DFT results

Na3Li(SO4)2·6H2O in R3c by BEEF-vdW → calculated least direct gap 5.06 eV
cubic CeRh3 in Pm-3m by r2SCAN0 → lattice constant a 3.996 Å; vs measured: a = 4.012 Å (Cu3Au type)
trigonal Pd2In3 in P-3m1 by AM05 → lattice constant a 4.521 Å, lattice constant c 5.527 Å; vs measured: a = 4.53, c = 5.5 Å (D5_13 type)
monoclinic Ag3VO4 in C2/c, with r2SCAN cell and atomic positions by HSE06 with spin-orbit coupling → calculated least direct gap 2.43 eV
Ca3Al2Si3O12 in Ia-3d by HSE06+D3 → lattice constant a 11.753 Å; vs measured: a = 11.851 Å (grossular, synthetic)
zinc blende InP in F-43m by BLYP → longitudinal speed of sound 4.53 km/s, transverse speed of sound 2.63 km/s, Debye temperature 284 K; vs measured: longitudinal speed of sound 5.13 km/s, transverse speed of sound 3.1 km/s, Debye temperature 424 K (sphalerite, 200 K, calorimetric, from heat capacity at the stated temperature)
orthorhombic GdMnO3 by rev-vdW-DF2 → energy of formation -2.8 eV/atom
EuZn2P2 in P-3m1 by HSE06+D3 → spin moment of Eu 6.87 μB
Cu12Sb4S13 in I-43m by BEEF-vdW → net moment 0.1 μB/atom
monoclinic Pb2O3 in P21/c by r2SCANh → calculated band gap 2.0 eV
chalcopyrite AgGaTe2 by B3LYP (remark: without LO-TO splitting) → top optical phonon 191 cm-1
α-WB in I41/amd by GGA-PBEsol → lattice constant a 3.120 Å, lattice constant c 16.856 Å; vs measured: a = 3.11, c = 16.92 Å (tetragonal)